Simulation summary

| compound | system | method | remark | vacuum level at the polarization's positive face minus that at its negative face [eV] |
|---|---|---|---|---|
| free-standing (101) slab of polar orthorhombic (Pca21) ZrO$_{2}$ with 6 cation layers | polar axis c, 1×2 cell, with 1 × (O²⁻ added on the positive face and O²⁻ taken off on the negative face) per 74 Å² cell | LDA on r²SCAN+rVV10 geometries | not checked against measurements | 0.22 |